* Ni2In-type MnPtGa: DFT (r2SCAN) energy lowering from the most stable collinear to a non-collinear spin structure 4.0 meV per magnetic atom, noncollinear stabilization energy with the crystal structure held fixed 0.0 meV per magnetic atom, stabilisation energy of non-coplanar magnetic order with respect to the lowest-energy planar or collinear order 0.0 meV per magnetic atom, E(trial's own order) − E(lowest order found, collinear or not) 4.0 meV per magnetic atom, angle between the nearest non-collinear spins 51 deg, resultant moment per magnetic site with spin orientations relaxed 3.65 Bohr magnetons
* D022 VPt3 (space group I4/mmm): DFT (r2SCAN) energy lowering from the most stable collinear to a non-collinear spin structure 0.0 meV per magnetic atom, noncollinear stabilization energy with the crystal structure held fixed 0.0 meV per magnetic atom, stabilisation energy of non-coplanar magnetic order with respect to the lowest-energy planar or collinear order 0.0 meV per magnetic atom, E(trial's own order) − E(lowest order found, collinear or not) 0.0 meV per magnetic atom, resultant moment per magnetic site with spin orientations relaxed 0.00 Bohr magnetons, net magnetization μ₀M with unconstrained spin directions 0.00 T
* Ca2MnPt2 (space group Immm): DFT (r2SCAN) energy lowering from the most stable collinear to a non-collinear spin structure 0.0 meV per magnetic atom, noncollinear stabilization energy with the crystal structure held fixed 0.0 meV per magnetic atom, stabilisation energy of non-coplanar magnetic order with respect to the lowest-energy planar or collinear order 0.0 meV per magnetic atom, E(trial's own order) − E(lowest order found, collinear or not) 0.0 meV per magnetic atom, resultant moment per magnetic site with spin orientations relaxed 0.00 Bohr magnetons, net magnetization μ₀M with unconstrained spin directions 0.00 T
* W2Mn3Si (space group P63/mmc): DFT (r2SCAN) energy lowering from the most stable collinear to a non-collinear spin structure 0.0 meV per magnetic atom, noncollinear stabilization energy with the crystal structure held fixed 0.0 meV per magnetic atom, stabilisation energy of non-coplanar magnetic order with respect to the lowest-energy planar or collinear order 0.0 meV per magnetic atom, E(trial's own order) − E(lowest order found, collinear or not) 0.0 meV per magnetic atom, resultant moment per magnetic site with spin orientations relaxed 0.00 Bohr magnetons, net magnetization μ₀M with unconstrained spin directions 0.00 T